We ran PBEsol ΔSCF on r2SCAN+rVV10 geometries on a surface Mo atom (bonded to 10 Mo, and to 2 C and Ru of the adsorbate; 0.1 Å below the adsorbate-free surface's top heavy atom) beside intact adsorbed tricarbonyl(2,3-dimethylbutadiene)ruthenium on pristine Mo(110) (adsorbed at an areal density of 0.89/nm²) (remark: its lab check passed, but had no case like this; at best metastable, as a reacted form is lower) and found that its molybdenum 3d5/2 electron binding energy below the Fermi level after calibration against a single experimental peak is 227.46 eV and its ΔBE(Mo 3d5/2) vs. the substrate peak is -0.43 eV.